First-principles data

DD-r²SCAN predicts that the (H_i–N_O) defect complex in zircon-type HfO4Si (in its lowest form at each charge) (remark: not checked against measurements) has a lowest principal value of the elastic dipole (positive if it expands the crystal) (charge +2, Fermi level at the valence band top) of 1.1 eV, a middle principal value of the elastic dipole (positive if it expands the crystal) (charge +2, Fermi level at the valence band top) of 7.6 eV and a highest principal value of the elastic dipole (positive if it expands the crystal) (charge +2, Fermi level at the valence band top) of 12.6 eV.
RPBE//r²SCAN+rVV10 gives the etch step (*Si)SiBr3 + Br(g) → *Si• + SiBr4(g) (Br• breaking the last Si-Si back bond; once the site has reacted with 2 HBr) on Si(111), with one H on each top Si atom (1.15 nm² cell) (remark: not checked against measurements; its electronic state is in doubt; the path was followed in a higher electronic state; without the halogen atom's spin-orbit coupling) a reaction energy (from the separated reactants to the adsorbed products, before desorption) of -2.67 eV.